Computed values

Formula; Space group; System; Theory; Lattice constant a [Å]; Lattice constant c [Å]; Mean distance from the doped site to its 2 nearest neighbours [Å]; Change in volume per atom [%]
tetragonal NiSn4; P4/nbm; Al dopant on a Sn site, x_Al = 3.12%; PBEsol; 6.239; 5.646; 2.562; -1.183